First-principles data

crystal  functional  Ge-Ge distance to the leaving ligand in the reactant [Å]  summed Wiberg-Mayer bond order to the departing ligand  relaxed stretching force constant of the bond being broken [N/m]  Q_Bader(L), L = leaving ligand, reactant geometry [e]  vertical electronic dissociation energy (unrelaxed fragments) [kJ/mol]
the gas-phase reaction GeMe3(GeH3) → GeMe3 + GeH3  PBE0-D3(BJ)  2.417  0.94  151  -0.11  302